The recoil ejection of HCl from the surface of α-quartz SiO2(0001) with 9.7 geminal silanols per nm², then modified (added HCl: 0.7 per nm²) (kick along the outward normal to the group HCl as a whole, which has no covalent bonds to the surface and whose Cl is outermost, 1.44 nm² cell at 0 K, one trajectory after a recoil of 0.4004 eV) was studied in r2SCAN molecular dynamics, where its max. HCl restoring force equals 0.31 eV/Å, its upward displacement of the HCl at maximum restoring force equals 0.580 Å, its ejection angle from the surface normal as the HCl clears the surface equals 22 degrees, its tangential translational energy of the HCl fragment as it breaks free of the surface equals 0.01 eV, its rovibrational kinetic energy of HCl as it clears the surface equals 0.01 eV and its E_kin of the slab at the instant the ejected HCl clears the surface equals 0.08 eV.